{"compound": "substitutional V at the Mo site in freestanding monolayer 2H-MoS2 under 4% biaxial tensile strain", "method": "DFT-HSE06", "remark": "such sites, shapes and spins missed their lab check", "distance from the V atom to its nearest neighbour, S (charge -1) [Å]": 2.37, "Bader charge of the V atom (charge -1) [e]": 1.51}
{"compound": "substitutional V at the W site in freestanding monolayer 2H-WS2 under 4% biaxial tensile strain", "method": "DFT-HSE06", "remark": "such sites, shapes and spins missed their lab check", "distance from the V atom to its nearest neighbour, S (charge -1) [Å]": 2.38, "Bader charge of the V atom (charge -1) [e]": 1.48}